DFT results

According to r2SCAN+rVV10, a surface Si atom (bonded to Si and 4 Ti, and to Hf of the adsorbate; 0.2 Å below the adsorbate-free surface's top heavy atom) beside intact adsorbed HfCp(NMe2)3 on bare, unpassivated (001) surface of the C54 polymorph of TiSi₂ (adsorption density 0.64 nm⁻²) (remark: the thin slab distorts; the surface is metastable, as it has a lower form; partly dissociated, with a bond stretched by over 18%; at best metastable, as a reacted form is lower) has a bond length Si-Si of 2.43 Å, a shortest bond length Si-Ti of 2.49 Å, a longest bond length Si-Ti of 3.03 Å and a bond length Si-Hf (to the adsorbate) of 2.71 Å.